Computed values

rhombohedral In6AlP3Sb4 (space group R3m, #160) (P = 1.5 GPa) was studied in PET-OMat-S (machine-learned potential), where its frequency of the lowest Γ-point optical mode (negative values denote imaginary frequencies) equals 21.27 cm-1.
Within SevenNet-0 (machine-learned potential), orthorhombic Ge4S2SeTe (space group Pmmm, #47) is found to have a frequency of the lowest Γ-point optical mode (negative values denote imaginary frequencies) of -174.0 cm-1.
orthorhombic PbHgSTe (space group Pmm2, #25) was studied in PET-OMAD-S (machine-learned potential), where its frequency of the lowest Γ-point optical mode (negative values denote imaginary frequencies) equals 34.32 cm-1.
Within EAM (force field), CoNiAl2 (space group P4/mmm) (at 6 GPa) is found to have a frequency of the lowest Γ-point optical mode (negative values denote imaginary frequencies) of 183.8 cm-1.
YIn4N5 (space group I4/m) was studied in GGA-PBE, where its frequency of the lowest Γ-point optical mode (negative values denote imaginary frequencies) equals 127.4 cm-1.
tetragonal ordered PbSe0.5Te0.5 (space group P4/mmm, #123) (uniaxial strain ε = +1.5% along [110]) was studied in GGA-PBE, where its frequency of the lowest Γ-point optical mode (negative values denote imaginary frequencies) equals -55.00 cm-1.
Within GFN1-xTB (tight binding), CuPt-ordered Ga0.5Al0.5As is found to have a frequency of the lowest Γ-point optical mode (negative values denote imaginary frequencies) of 44.33 cm-1.
Within AM05, cubic KCaZrBiO6 (space group F-43m, #216) is found to have a frequency of the lowest Γ-point optical mode (negative values denote imaginary frequencies) of -200.7 cm-1.
orthorhombic Li2TaNbO6 (space group Pmm2, #25) was studied in GGA-PBE, where its frequency of the lowest Γ-point optical mode (negative values denote imaginary frequencies) equals 75.65 cm-1, its average electronic part of the relative permittivity equals 4.513 and its isotropically averaged refractive index n(λ → ∞) equals 2.124.
Within SevenNet-l3i5 (machine-learned potential), monoclinic HfSe2O6 (space group P21/c, #14) is found to have a frequency of the lowest Γ-point optical mode (negative values denote imaginary frequencies) of 29.61 cm-1.
Within PET-OMat-S (machine-learned potential), cubic Sc3AuN (space group Pm-3m, #221) is found to have a frequency of the lowest Γ-point optical mode (negative values denote imaginary frequencies) of 84.65 cm-1.
Within GGA-PBE, tetragonal Pb2ZrSnO6 (space group P4/mmm, #123) is found to have a frequency of the lowest Γ-point optical mode (negative values denote imaginary frequencies) of -120.5 cm-1.
Within PET-MAD-S 1.6+D3(BJ) (machine-learned potential), Mo2S2SeTe (space group P3m1) (+1% uniaxial strain along [0001]) is found to have a frequency of the lowest Γ-point optical mode (negative values denote imaginary frequencies) of 29.89 cm-1.
Within rigid-ion Morse (force field), MgZnO2 (space group P4/mmm) (-1.5% biaxial strain in the (001) plane) is found to have a frequency of the lowest Γ-point optical mode (negative values denote imaginary frequencies) of 211.8 cm-1.
hexagonal Y2ScAlO6 (space group P-6m2, #187) ((0001) plane strained biaxially by +1%) was studied in GGA-PBEsol, where its frequency of the lowest Γ-point optical mode (negative values denote imaginary frequencies) equals 102.8 cm-1.
Within GGA-PBEsol, tetragonal NiSi (space group P4/mmm, #123) is found to have a frequency of the lowest Γ-point optical mode (negative values denote imaginary frequencies) of 192.8 cm-1.